Calculated properties

NiCuZn₂ [P4/mmm] by DFT-r2SCAN → average vacancy-set energy 0.67 eV
Sc3Se2S2 [C2/m], (101) surface by DFT-PBEsol → work function φ 3.9 eV
V₃CrIr₄ [Cmmm] by DFT-r2SCAN → net magnetization 0.0 Bohr magnetons per atom
AsPO₅ [P2₁2₁2₁] by DFT-HSE06 → computed Eg^dir 4.57 eV, computed E_gap with SO coupling 4.54 eV
Ca₃Ga₂P₄ [C2/c] by r2SCAN+rVV10 → atomic volume 22 Å^3/atom
Cu₂BeSiTe₄(211) surface [I4̄2m] by DFT-r2SCAN → surface formation energy 0.4 J/m^2
orthorhombic PdS₂ [Pbca], scheme: MBD-FI, parts: layers by HSE06 without dispersion (on r2SCAN+rVV10's structures) → HSE06 exfoliation energy without dispersion correction -2.3 meV/Å^2
MgTaN2 [R-3m] by DFT-r2SCAN → atomic volume 10 Å^3/atom